First-principles data

1. near-interface interstitial H atom in the Al₂SiO₅-on-GaN(0001) stack, site in GaN, distance to interface 1 = 3.9 Å, GaN(0001) of Ga polarity next to Al₂SiO₅, q = +1: bound to 1 N, q = -1: bound to 3 Ga: DFT-HSE06 (remark: one site in one model; one charge is only metastable; the H stays a proton, with its electrons on the stack's own atoms; this method missed its lab check) +1/0 trap level above the GaN valence band edge 3.53 eV, trap level (+1/0) below EC of GaN -0.31 eV, thermodynamic transition level ε(+1/0) relative to the valence band maximum of amorphous Al₂SiO₅ 4.31 eV, Ec − E(+1/0), amorphous Al₂SiO₅ 1.41 eV
2. Ga-site vacancy close to the HfO₂/GaN(0001) interface, interface 2: N-polar GaN(000-1) against HfO₂, site 4.2 Å into GaN with 4 N neighbours: DFT-r2SCAN (remark: one site in one model; a metastable level in HSE06; the defect moves or rebonds away from this site; the same calculation in HSE06 missed its lab check) +2/+1 trap level above the GaN valence band edge 0.67 eV, +1/0 trap level above the GaN valence band edge 0.12 eV
3. interstitial H near the interface of pseudomorphic Al0.5Ga0.5N on GaN(0001), 2.4 Å into the Al0.5Ga0.5N from interface 1, the Ga face, (0001), of GaN against Al0.5Ga0.5N, bonded to 1 N at charge +1, bonded to 1 Al + 2 Ga at charge -1: HISS (remark: one site in one model; a metastable level in HSE06; the same calculation in HSE06 missed its lab check) 0/-1 trap level above the GaN valence band edge 2.25 eV
4. N dangling bond + F, backed by two Si, near the interface of Si₃N₄ on polar GaN faces, interface 2, GaN (000-1) (N face)/amorphous Si₃N₄, d = 2.5 Å into the Si₃N₄: TASK (remark: one site in one model; one charge is only metastable; the glass itself may hold the carrier; a lower structure may be missing; the passivant doesn't stay bonded at the defect; the defect moves or rebonds away from this site; the same calculation in HSE06 missed its lab check) +2/+1 trap level above the GaN valence band edge 0.35 eV
5. N vacancy with added H near the SiO₂/GaN(1-100) interface, depth in GaN = 0.5 Å, relative to interface 1: DFT-HSE06 (remark: one site in one model; includes a wider rearrangement of the stack; its depth differs with its charge; this method missed its lab check) +2/+1 trap level above the GaN valence band edge 2.40 eV, +1/0 trap level above the GaN valence band edge 2.49 eV
6. V_Ga near the interface of pseudomorphic Al₀.₂₅Ga₀.₇₅N on GaN(0001), interface 2: N-polar GaN(000-1) against Al₀.₂₅Ga₀.₇₅N, site 1.6 Å into GaN with 4 N neighbours: HISS (remark: one site in one model; the defect moves or rebonds away from this site; the same calculation in HSE06 missed its lab check) +4/+3 trap level above the GaN valence band edge 0.47 eV, +3/0 trap level above the GaN valence band edge 1.11 eV
7. Ge on Ga's site with added H near the interface of Al2O3 on GaN(0001), interface 1 (Al₂O₃ on Ga-polar GaN(0001)), 3.5 Å into the GaN: HISS (remark: one site in one model; a metastable level in HSE06; the same calculation in HSE06 missed its lab check) +1/0 trap level above the GaN valence band edge 2.11 eV